Simulation summary

Task: estimate the DFT (r2SCAN) result for the (32-54) twin boundary in hcp Ru.
Answer: d_min(Ru-Ru) 2.29 Å